r2SCAN gives cristobalite-type boron arsenate a calculated band gap of 5.52 eV.